DFT results

Q: What does rev-vdW-DF2 give for CH2NH* on Cu(111) (remark: this method missed its lab check on binding energies)?
A: The harmonic-oscillator adsorption free energy at 10 Pa, 200 °C is 0.43 eV, the harmonic-oscillator adsorption free energy at 10 Pa, 300 °C is 0.66 eV and the harmonic-oscillator adsorption free energy at 10 Pa, 400 °C is 0.89 eV.

Q: What does rev-vdW-DF2 give for Si(CH3)3(N(CH3)2) on the (110) surface of molybdenum (remark: this method missed its lab check on binding energies)?
A: The harmonic-oscillator adsorption free energy at 10 Pa, 200 °C is 0.28 eV, the harmonic-oscillator adsorption free energy at 10 Pa, 300 °C is 0.57 eV and the harmonic-oscillator adsorption free energy at 10 Pa, 400 °C is 0.86 eV.

Q: What does RPBE//rev-vdW-DF2 give for CH3 adsorbed on the Si-terminated (10-11) surface of hexagonal MoSi2 (remark: the same calculation in rev-vdW-DF2 missed its lab check on binding energies)?
A: The harmonic-oscillator adsorption free energy at 10 Pa, 200 °C is -0.81 eV, the harmonic-oscillator adsorption free energy at 10 Pa, 300 °C is -0.58 eV and the harmonic-oscillator adsorption free energy at 10 Pa, 400 °C is -0.34 eV.

Q: What does r2SCAN+rVV10//rev-vdW-DF2 give for CH3CH(CH3)CH(CH3)CH3* on Ru(10-11) (remark: the same calculation in rev-vdW-DF2 missed its lab check on binding energies)?
A: The harmonic-oscillator adsorption free energy at 10 Pa, 200 °C is 0.18 eV, the harmonic-oscillator adsorption free energy at 10 Pa, 300 °C is 0.42 eV and the harmonic-oscillator adsorption free energy at 10 Pa, 400 °C is 0.66 eV.

Task: estimate the RPBE//rev-vdW-DF2 result for SiH3N(CH3)2 adsorbed on Ni-terminated δ-Ni2Si(100) (axes b < a < c) (remark: the same calculation in rev-vdW-DF2 missed its lab check on binding energies; some starts fell apart, so it may be short-lived).
Answer: harmonic-oscillator adsorption free energy at 10 Pa, 200 °C 0.30 eV, harmonic-oscillator adsorption free energy at 10 Pa, 300 °C 0.60 eV and harmonic-oscillator adsorption free energy at 10 Pa, 400 °C 0.90 eV

Q: What does r2SCAN+rVV10//rev-vdW-DF2 give for SiFI3 adsorption on Ru/Si-terminated CsCl-type RuSi(110) (remark: the same calculation in rev-vdW-DF2 missed its lab check on binding energies; some starts fell apart, so it may be short-lived)?
A: The harmonic-oscillator adsorption free energy at 10 Pa, 200 °C is 0.14 eV, the harmonic-oscillator adsorption free energy at 10 Pa, 300 °C is 0.41 eV and the harmonic-oscillator adsorption free energy at 10 Pa, 400 °C is 0.68 eV.

Q: What does rev-vdW-DF2 give for AlH2(iPr-amd) adsorbed on Al/Ni-terminated NiAl(110) (iPr-amd: N,N'-diisopropylacetamidinate) (remark: this method missed its lab check on binding energies)?
A: The harmonic-oscillator adsorption free energy at 10 Pa, 200 °C is -0.86 eV, the harmonic-oscillator adsorption free energy at 10 Pa, 300 °C is -0.57 eV and the harmonic-oscillator adsorption free energy at 10 Pa, 400 °C is -0.29 eV.

Task: estimate the r2SCAN+rVV10//rev-vdW-DF2 result for SiCl3OC(CH3)(CHC(CH3)(O)) on a PtSi(011) surface with an outermost Si layer (Miller indices for b < a < c) (remark: the same calculation in rev-vdW-DF2 missed its lab check on binding energies; a lower, chelated state may have been missed).
Answer: harmonic-oscillator adsorption free energy at 10 Pa, 200 °C -1.45 eV, harmonic-oscillator adsorption free energy at 10 Pa, 300 °C -1.15 eV and harmonic-oscillator adsorption free energy at 10 Pa, 400 °C -0.84 eV

Task: estimate the rev-vdW-DF2 result for the HI adsorbate on the Ni/Si-terminated NiSi(111) facet (remark: this method missed its lab check on binding energies; some starts fell apart, so it may be short-lived).
Answer: harmonic-oscillator adsorption free energy at 10 Pa, 200 °C 0.66 eV, harmonic-oscillator adsorption free energy at 10 Pa, 300 °C 0.86 eV and harmonic-oscillator adsorption free energy at 10 Pa, 400 °C 1.07 eV

Q: What does optB88-vdW//rev-vdW-DF2 give for NbF4 adspecies on the Si termination of NbSi2(10-12) (remark: the same calculation in rev-vdW-DF2 missed its lab check on binding energies; some starts fell apart, so it may be short-lived)?
A: The harmonic-oscillator adsorption free energy at 10 Pa, 200 °C is -0.83 eV, the harmonic-oscillator adsorption free energy at 10 Pa, 300 °C is -0.56 eV and the harmonic-oscillator adsorption free energy at 10 Pa, 400 °C is -0.29 eV.

Task: estimate the RPBE//rev-vdW-DF2 result for WBr3 adsorbed on Si-terminated tetragonal WSi2(112) (remark: the same calculation in rev-vdW-DF2 missed its lab check on binding energies).
Answer: harmonic-oscillator adsorption free energy at 10 Pa, 200 °C -2.66 eV, harmonic-oscillator adsorption free energy at 10 Pa, 300 °C -2.37 eV and harmonic-oscillator adsorption free energy at 10 Pa, 400 °C -2.08 eV

Task: estimate the r2SCAN+rVV10//rev-vdW-DF2 result for EtCpH adsorbed on Al/Co-terminated CoAl(110) (EtCpH: 1-ethylcyclopentadiene) (remark: the same calculation in rev-vdW-DF2 missed its lab check on binding energies; the slab's lower magnetic state isn't used).
Answer: harmonic-oscillator adsorption free energy at 10 Pa, 200 °C -0.93 eV, harmonic-oscillator adsorption free energy at 10 Pa, 300 °C -0.63 eV and harmonic-oscillator adsorption free energy at 10 Pa, 400 °C -0.32 eV